formula & space group & case & method & net spin moment of the cell [μB] & largest spin moment on one atom [μB] \\
\hline
Al2SiO5 & Pnnm & Ga substituting for Si, 1 in 4 & DFT (PBEsol) & 1 & 0.229 \\